| formula | system | method | remark | separation of cation layers 1 and 2 (layer 1 outermost, mean of the two faces) [Å] | separation of cation layers 2 and 3 (layer 1 outermost, mean of the two faces) [Å] | separation of cation layers 3 and 4 (layer 1 outermost, mean of the two faces) [Å] |
|---|---|---|---|---|---|---|
| a free-standing (001) film of 6 cation layers cut from antipolar orthorhombic (Pbca) HfO2 | indexed on a 10.0 × 5.2 × 5.0 Å cell, with 2 HF taken up on each face per 52 Å² cell | r2SCAN+rVV10 | not checked against measurements | 2.282 | 2.581 | 2.529 |
| freestanding Hf0.5Zr0.5O2 membrane with (001) faces and 6 cation layers, derived from the antipolar orthorhombic Pbca polymorph | indexing basis (a, b, c) = (10.0, 5.2, 5.1) Å, interleaved Hf and Zr planes, ε_∥ = -1.5% (biaxial), both faces bare | r2SCAN+rVV10 | not checked against measurements | 2.316 | 2.608 | 2.561 |
| unsupported 6-cation-layer (100) slab cleaved from ferroelectric o-ZrO2 (Pca21) | polarization along c, HCl adsorbed on both sides, 2 per side per 26 Å² surface cell | r2SCAN+rVV10 | not checked against measurements | 2.659 | 2.644 | 2.642 |